First-principles data

When CaISbSr [Pmmm] is calculated with r2SCAN+D3(BJ)-ATM (remark: doubtful: it includes the strain energy of another functional's geometry), the formation energy is -1.52 eV per atom. We ran r2SCAN on GaN$_{4}$Y$_{3}$ [P-43m] and found that its formation energy is -1.28 eV per atom. When β-quartz O$_{2}$Si is calculated with SevenNet-l3i5+D3(BJ) (machine-learned potential), the formation energy is -2.81 eV per atom. Experimentally, O2Si (quartz α) has a formation enthalpy of -910.9 kJ/mol. We ran PBEsol on Co6PtNi [P4/mmm] and found that its formation energy is -0.01 eV per atom. We ran r2SCAN on ordered Sn$_{0.625}$Ge$_{0.375}$O [Imm2] (remark: doubtful: it includes the strain energy of another functional's geometry) and found that its formation energy is -1.25 eV per atom. We ran LDA on Co$_{3}$NiSi$_{8}$ [Cmmm] (remark: doubtful: it includes the strain energy of another functional's geometry) and found that its formation energy is -0.60 eV per atom. We ran LDA on B2NAs [P3m1] and found that its formation energy is -0.16 eV per atom. When SSe$_{5}$Zn$_{6}$ [P3m1] is calculated with LAK (remark: doubtful: it includes the strain energy of another functional's geometry), the formation energy is -0.93 eV per atom. We ran MACE-MPA-0 (machine-learned potential) on Ag$_{2}$Au$_{3}$Cu$_{2}$In$_{2}$ [P3m1] and found that its formation energy is -0.05 eV per atom. When ordered AlTe$_{0.25}$Se$_{0.375}$S$_{0.375}$ [Cm] is calculated with r2SCAN+D3(BJ), the formation energy is -0.76 eV per atom. We ran PBE on O$_{7}$RuSr$_{3}$Zr [I4mm] and found that its formation energy is -2.57 eV per atom. We ran AM05 on NbO$_{8}$Ti$_{2}$Zr [I-4m2] (remark: doubtful: it includes the strain energy of another functional's geometry) and found that its formation energy is -2.84 eV per atom.